Calculated properties

Compound, System, Functional, Remark, Result
α-cristobalite SiO2(101) with 4.9 single silanols per nm², "band of the Si-O stretch of OH bonded to In and Si (mixed with the motion of the slab's own bonds; one mode per cell) at the reacting site before the step In-O-H* + HfCl4 → In-O-HfCl3* + HCl (earlier: InMe3 binds at O-H and loses Me as CH4, then H2O replaces the grafted group's Me with OH, releasing CH4 (twice)), 1.6 nm² cell", rev-vdW-DF2, such values missed their lab check in r2SCAN+rVV10, harmonic frequency ω 790 1/cm
baddeleyite-type hafnium(IV) oxide, "lanthanum–carbon defect pair (LaHf–CO), at the O site with 4 Hf neighbors (average distance 2.20 Å), spin moment 1 μB in the 0 charge state and 0 μB in the -1 charge state", DFT (r2SCAN), the host also self-traps holes; such energies were too low in their lab check, "Eem for hole capture at q = -1 (vertical, if radiative) 1.42 eV; Franck-Condon photoionization energy for hole release from charge 0 3.55 eV"